* cadmium metasilicate in R-3, #148, fixed ZnSiO3 cell: DFT (PBEsol) C33 348.9 GPa, C44 70.41 GPa, polycrystalline Poisson's ratio ν (Hill average) 0.373, longitudinal wave speed cL in a polycrystal 8.051 km s⁻¹, polycrystalline shear wave velocity 3.623 km s⁻¹, Debye characteristic temperature from elastic data 584.1 K
* MnMoAs in P4/nmm, #129, uniaxial strain ∥ [100]: +3%: EV93 mean density of states in a window of roughly ±0.4 eV centred on EF 0.654 states/eV per atom, maximum atom-resolved spin moment 3.229 μB
* hexagonal Li3Sb in P63/mmc: PBEsol+SOC calculated bandgap 0.21 eV [experimental value: band gap = 1.0 eV (α, Na3As type, thermal gap, approximate)]
* Al8Pt4IrAg in P2/m, #10: r2SCAN meta-GGA ΔHf -0.90 eV atom⁻¹
* Ti6Al2PN in C2/m: PBEsol+DMFT maximum dynamically screened moment of a d shell in the paramagnetic state 0.146 μB, maximum instantaneous local moment of a d shell 1.645 μB, quasiparticle mass renormalisation 1.219
* Cd4Hg2S3Se3 in P3m1, #156, biaxially strained by -0.8% in the (0001) plane: Stillinger-Weber (force field) V/N 26.0 Å3/atom
* Ag3Pt4W in I4/mmm, #139: HSE12s calculated bandgap 0.00 eV
* Co8Fe4Si3Ge in Pm-3m: r2SCAN meta-GGA magnetic moment per atom 1.50 μB per atom
* Ga2AgNaSe4 in I-42m, #121: DFT (PBEsol) V/N 25.4 Å3/atom
* SrCaCu2F8 in I422: DFT (PBEsol) magnetic moment per atom 0.17 μB per atom
* ordered LaIn0.5Ga0.5CO in P3m1, #156: SevenNet-0+D3(BJ) (machine-learned potential) lowest zone-center optical phonon frequency (negative if imaginary) 54.89 1/cm
* La3GeS2 in C2/c, #15: r2SCAN meta-GGA unit-cell parameter a 7.380 Å, lattice constant b 12.78 Å, c-axis length 7.404 Å, mass density 5.584 g/cc, mean nearest-neighbour distance 3.010 Å, ∠(a, c) of the conventional cell 109.5 deg
* Bi5Cu4U2 in I4/mmm, #139: PBEsol+D3(BJ) (remark: not the ground state) V/N 21.1 Å3/atom
* AlRu4Nb3 in R-3m, #166, fixed Nb3Ru4In cell: PET-MAD-S 1.6 (machine-learned potential) bulk modulus B 171 GPa
* Ga3Pt4ScSr2 in P-4m2, #115: SevenNet-l3i5 (machine-learned potential) lowest zone-center optical phonon frequency (negative if imaginary) 40.64 1/cm
* In2SnF6 in Fm-3m: PET-MAD-S 1.6 (machine-learned potential) bulk modulus B 25 GPa
* Ru2InP in Cmcm, #63, fixed MgRu2P cell: DFT-LDA mean density of states in a window of roughly ±0.2 eV centred on EF 0.707 states/eV per atom
* Zn2Cd5STe6 in Cm, #8: Stillinger-Weber (force field) lowest zone-center optical phonon frequency (negative if imaginary) 47.71 1/cm
* WCrTa2N2 in P21/m, #11: SevenNet-0 (machine-learned potential) (remark: without LO-TO splitting) ω_max(Γ) 574 1/cm
* WTiRb2N4 in I-4, #82, biaxially strained by -1% in the (001) plane: r2SCAN meta-GGA conduction-band effective mass 0.59 m₀
* A15 AlMo3 in Pm-3n, #223, biaxially strained by +2.25% in the (111) plane: CHGNet 0.3.0 (machine-learned potential) V/N 15.8 Å3/atom
* ordered Ga0.5In0.5P0.5As0.5 in Pmm2, #25, 2 GPa: r2SCAN meta-GGA V/N 23.5 Å3/atom
* ordered Hf0.5Ti0.5SiC2 in P3m1, #156: PET-OMat-S (machine-learned potential) G_VRH 67.52 GPa, aggregate Young's modulus Y (VRH) 178.8 GPa, C11 300.9 GPa, C12 101.9 GPa, C13 99.39 GPa, C33 322.3 GPa
* barium monosulfide in P63/mmc, #194, +2.25% shear deformation between [0001] and [11-20]: SCAN0 calculated bandgap 3.71 eV [experimental value: unstrained BaS (Fm-3m): band gap = 3.78 eV]
* AuLaCaSSe2 in Cmcm, #63, 2 GPa: r2SCAN meta-GGA conduction-band effective mass 0.28 m₀
* La2Zr2O7 in Fd-3m, -1.2% biaxial strain in the (111) plane: r2SCAN meta-GGA total energy per atom referenced to zero strain 4.293 meV atom⁻¹, average in-plane stress (tensile positive) -4.064 GPa
* PtAuPd6 in P4/mmm, #123: HSE06 hybrid DFT (remark: without LO-TO splitting) ω_max(Γ) 216 1/cm
* Ni2CoSb8 in P-1, #2: DFT (PBEsol) (remark: without LO-TO splitting) ω_max(Γ) 269 1/cm
* BiTeF in P3m1, #156: PBEsol+D3(BJ) (remark: doubtful: it relaxed to a cell whose proportions differ from the given one's by over 8%) V/N 22.6 Å3/atom
* Pd3Pt2Ni3 in R3m: DFT (PBEsol) V/N 13.3 Å3/atom
* ordered SnS0.2Se0.6Te0.2 in I4mm, #107: mBEEF calculated smallest valence-to-conduction band gap at the same k-point 0.305 eV
* Pd4Pt3Fe4Mn in Pmmm, #47, +4.5% shear deformation between [100] and [010]: r2SCAN meta-GGA (remark: not the ground state) calculated bandgap 0.00 eV